Simulation summary

Mo-substitutional Pb in freestanding ML 2H-MoS2 by r²SCAN+rVV10 (remark: the same atoms are lower as another defect; not checked against measurements) => E_f (q = 0, fcc Pb and bcc Mo references) 6.75 eV
tellurium adatom on a free-standing trigonal-prismatic (2H) WSe2 monolayer by HSE06 hybrid DFT (remark: not checked against measurements) => ΔEf (q = 0, solid Te reference) 1.61 eV